DFT results

With r2SCAN+rVV10, we obtain for the reaction Ru(acac)3 → Ru(acac)2* + acac* (Ru(acac)3 = tris(acetylacetonato)ruthenium) on amorphous HfO2 with 6.7 OH per nm² (2.39 nm² cell) (remark: this method missed its lab check on barriers; a higher saddle may lie on the way; a lower path may exist; one patch of a glass that a learned potential made; the saddle covers only part of the step) a reaction barrier from the adsorbed state of 1.73 eV and a TS energy relative to separated reactants of 0.17 eV.